Cd2Zn3S4Se (I-4m2) | DFT-PBEsol (remark: doubtful) | average high-frequency dielectric constant 6.592 | n_∞ (orientational average) 2.568
NaLiCo2O4 (R-3m), 1 + 1 superlattice | EV93 | average high-frequency dielectric constant 6.981 | n_∞ (orientational average) 2.642
YCuS2 (P-42_1m) | r2SCAN+D3(BJ) | average high-frequency dielectric constant 7.447 | n_∞ (orientational average) 2.729
FrLiHgTe2 (I-4m2) | DFT-PBEsol (remark: doubtful) | average high-frequency dielectric constant 8.072 | n_∞ (orientational average) 2.841
CsLiSnBr2Cl4 (C2) | DFT-PBEsol | average high-frequency dielectric constant 2.884 | n_∞ (orientational average) 1.698
Sr5Se4Te (Immm) | HLE16 | average high-frequency dielectric constant 4.289 | n_∞ (orientational average) 2.071
Sr2Sb2O2S3 (C2/m) | DFT-PBEsol (remark: doubtful) | average high-frequency dielectric constant 9.162 | n_∞ (orientational average) 3.027
TaNO (C2/m) | DFT-PBEsol | average high-frequency dielectric constant 7.494 | n_∞ (orientational average) 2.737
Y2In2SeS5 (P1) | DFT-r2SCAN | average high-frequency dielectric constant 6.990 | n_∞ (orientational average) 2.644
CsKPbF6 (P3m1), -2% biaxial strain in the (0001) plane | DFT-r2SCAN | average high-frequency dielectric constant 2.297 | n_∞ (orientational average) 1.516 | n_e − n_o -0.019
CsKBi2O4 (C2) | r2SCAN+D3(BJ) | average high-frequency dielectric constant 3.672 | n_∞ (orientational average) 1.916
LiAgTaNbO6 (R3) | DFT-PBEsol | average high-frequency dielectric constant 6.173 | n_∞ (orientational average) 2.485 | n_e − n_o -0.056
Rb2PdO2 (Immm) | r2SCAN+D3(BJ) | average high-frequency dielectric constant 4.250 | n_∞ (orientational average) 2.062
Cs2NaAlBr6 (Fm-3m) | PBEsol+D3(BJ) | average high-frequency dielectric constant 3.290 | n_∞ (orientational average) 1.814 | n_e − n_o 0.000
Mg3Sb2O8 (R-3m) | DFT-r2SCAN | average high-frequency dielectric constant 3.434 | n_∞ (orientational average) 1.853
InGaAl2P4 (I-4) | DFT-r2SCAN | average high-frequency dielectric constant 8.355 | n_∞ (orientational average) 2.891